Ba$_2$YCu$_3$O$_8$ (barium yttrium copper oxide) (P4/mmm), S$_{O}$ (site 1 of 3), 6.25% S substitution | DFT (PBEsol) | electronic DOS in a window of about ±0.4 eV centered on the Fermi energy 0.552 states/eV per atom